Computed values

When MnAu<sub>5</sub> (Pmmn) is calculated with SevenNet-0 (machine-learned potential), the formation energy is -0.05 eV atom⁻¹.
When KHSeO3 (phase not stated) is measured, the formation enthalpy is -773.49 kJ/mol (polycrystal, 298.15 K, solution calorimetry). When KHSeO<sub>3</sub> (potassium hydrogen selenite) (P-1) is calculated with LDA, the formation energy is -1.38 eV atom⁻¹.
We ran MACE-MPA-0 (machine-learned potential) on GdLiS<sub>2</sub> (R-3m) and found that its formation energy is -1.84 eV atom⁻¹.
When LaMnIn<sub>5</sub> (P4/mmm) is calculated with AM05 (remark: doubtful: it includes the strain energy of another functional's geometry), the formation energy is -0.24 eV atom⁻¹.
We ran rev-vdW-DF2 on Sn3S4Te2 (P3m1) and found that its formation energy is -0.31 eV atom⁻¹.
We ran SevenNet-0 (machine-learned potential) on NpP (P-6m2) and found that its formation energy is -0.67 eV atom⁻¹.
We ran LDA on CaVI4 (P2/m) (remark: doubtful: it includes the strain energy of another functional's geometry) and found that its formation energy is -1.30 eV atom⁻¹.
When Nb<sub>2</sub>VPd<sub>12</sub> (I4/m) is calculated with PBEsol, the formation energy is -0.33 eV atom⁻¹.
When Hg<sub>5</sub>ZnSe<sub>3</sub>Te<sub>3</sub> (P3m1) is calculated with PBEsol, the formation energy is -0.20 eV atom⁻¹.
We ran LDA on Li3NpS4 (Fmmm) (remark: doubtful: it includes the strain energy of another functional's geometry) and found that its formation energy is -1.30 eV atom⁻¹.
When InCu<sub>2</sub>Sb (P2<sub>1</sub>/m) is calculated with SG4 (remark: doubtful: it includes the strain energy of another functional's geometry), the formation energy is 0.01 eV atom⁻¹.
We ran BEEF-vdW on W<sub>2</sub>CrTe<sub>4</sub>Se<sub>2</sub> (P3m1) (spins ferromagnetic) (remark: doubtful: it includes the strain energy of another functional's geometry) and found that its formation energy is -0.12 eV atom⁻¹.